PBE0-D3(BJ)/SMD//B3LYP-D4 with no outer waters and a literature proton hydration energy predicts that the proton dissociation step [Cr(HSO4)(H2O)5]^2+ <=> [Cr(SO4)(H2O)5]^+ + H^+ in water (ligand, in any protonation state: sulfate) (remark: the same calculation in ωB97M-V/SMD missed its lab check; the method's mean absolute error on like measurements is 4.1 log units) has an acidity constant pK_a at 25 °C of -9.2.